trigonal HgZnSe2(11-20) surface (P3m1, No. 156), 6.3 Å slab | LDA | ionization potential (IP) 6.0 eV
trigonal Ge2SbInS5 (P3m1, No. 156), ultrathin sheet, number of layers: 2 | HSE06@PBE (remark: doubtful) | ionization potential (IP) 5.4 eV
wurtzite silicon carbide(10-10) surface, slab thickness 13.4 Å, H-passivated | PBEsol | ionization potential (IP) 4.9 eV
trigonal Sc3C2F(11-20) surface (P-3m1, No. 164), 5.0 Å slab | HSE06 | ionization potential (IP) 3.6 eV
monoclinic PbSbS2Br(100) surface (C2/m, No. 12), 20.5 Å slab | r2SCAN | ionization potential (IP) 5.2 eV
monoclinic GeSiO4(001) surface (P21/c, No. 14), 9.4 Å slab | LAK | ionization potential (IP) 7.6 eV
trigonal CdHgSeTe(11-20) surface (P3m1, No. 156), 9.1 Å slab | PBE | ionization potential (IP) 5.5 eV
indium nitride(11-20) surface, 5.4 Å slab | PBEsol | ionization potential (IP) 5.3 eV
cubic lithium hydride(110) surface (Fm-3m, No. 225), 12.6 Å slab | HSE03 | ionization potential (IP) 4.8 eV
orthorhombic Pb2TiSnO6(010) surface (Amm2, No. 38), 12.0 Å slab | PBE | ionization potential (IP) 5.3 eV
trigonal Si2GeSn(11-20) surface (P3m1, No. 156), slab thickness 10.3 Å, H-passivated | PBEsol | ionization potential (IP) 4.6 eV
tetragonal CuBiOTe(100) surface (P4/nmm, No. 129), 4.0 Å slab | r2SCAN+rVV10 | ionization potential (IP) 3.7 eV
monoclinic SnGe3Se2Te2(010) surface (Cm, No. 8), 6.2 Å slab | LDA | ionization potential (IP) 4.9 eV
orthorhombic Ti2N2O(010) surface (Cmc21, No. 36), 9.0 Å slab | LDA | ionization potential (IP) 4.9 eV
CuPt-ordered InAlP2 (R3m), (11-20) surface, 6.1 Å film | r2SCAN | ionization potential (IP) 5.7 eV
rhombohedral TlBiSeTe(11-20) surface (R3m, No. 160), 6.6 Å slab | PBEsol | ionization potential (IP) 4.4 eV
HfPtS4, ultrathin sheet | r2SCAN+rVV10 | ionization potential (IP) 6.4 eV
hexagonal Ta2VN3(10-11) surface (P-62m, No. 189), 4.8 Å slab | PBE | ionization potential (IP) 4.0 eV
cadmium iodide, Cd-site Tl in a sheet, 1 out of 12 | HSE06 | ionization potential (IP) 6.4 eV
Rh2O3(II)-type aluminum oxide(010) surface, 4.8 Å slab | PBEsol | ionization potential (IP) 6.3 eV
trigonal Zn3STe2(11-20) surface (P3m1, No. 156), 8.3 Å slab | rSCAN | ionization potential (IP) 5.7 eV
trigonal GaAl3N4(11-20) surface (P3m1, No. 156), 6.3 Å slab | PBE | ionization potential (IP) 5.8 eV
In5GaSe6 (Cm), sheet, 1 layer | LDA (remark: doubtful) | ionization potential (IP) 6.1 eV
In6TeS5, ultrathin sheet | PBE (remark: doubtful) | ionization potential (IP) 6.0 eV
In6Ga2Se6TeS, ultrathin sheet | HSE06 (remark: doubtful) | ionization potential (IP) 6.2 eV
cadmium tin phosphide chalcopyrite(110) surface, 6.3 Å slab | PBEsol | ionization potential (IP) 5.3 eV
orthorhombic MgSiN2 (Pna21), (010) surface, 13.0 Å film | HSE06 | ionization potential (IP) 6.4 eV
orthorhombic bismuth selenochloride(001) surface (Pnma, No. 62), 11.2 Å slab | PBEsol | ionization potential (IP) 6.0 eV
orthorhombic silica(010) surface (Pna21, No. 33), 14.3 Å slab | PW91 | ionization potential (IP) 8.1 eV; vs lab value: SiO2 (amorphous): ionisation energy 9.4 eV
antimony(III) telluride, ultrathin sheet | HSE06 | ionization potential (IP) 5.4 eV
B1 calcium selenide(110) surface, 8.4 Å slab | LDA | ionization potential (IP) 4.7 eV
AlP, sheet | PBE+D3 | ionization potential (IP) 5.2 eV